Task: estimate the DFT-r2SCAN result for Li15Cu8Sb6 (R-3m, no. 166).
Answer: volume 15.2 Å³/atom

Task: estimate the DFT-r2SCAN result for CuSiAsS (Pca21).
Answer: density 4.34 g/cm³, energy above competing phases 17 meV/atom and cohesive energy 3.94 eV/atom